First-principles data

| Crystal | Symmetry | Theory | Density of states N(E) averaged over approximately EF ± 0.4 eV [states/eV per atom] |
|---|---|---|---|
| rhombohedral RhPt3Pd3 | R-3, #148 | BEEF-vdW | 1.636 |